First-principles data

According to LAK on r²SCAN geometries, an O atom (bonded to 2 In and 1 Ga; 3.22 Å from the defect) at an O vacancy holding two H (charge 0; as two H on metals; the missing O was bonded to 2 In and 1 Zn; nearest metals Zn at 2.0 Å, In at 2.1 Å, Zn at 2.9 Å, In at 3.1 Å and Zn at 3.4 Å) in amorphous In-Ga-Zn-O (In:Ga:Zn = 2:1:2) (remark: such values missed their lab check; a learned potential made the glass; includes a lasting rearrangement of the glass) has a quadrupole coupling C_Q of ¹⁷O of 5.55 MHz.